DFT results

With DFT-r2SCAN, we obtain for KAsOF4 in P21/c, No. 14 a mean Bader charge (K) of 0.93 e, a mean Bader charge (As) of 3.11 e, a mean Bader charge (O) of -1.17 e and a mean Bader charge (F) of -0.71 e.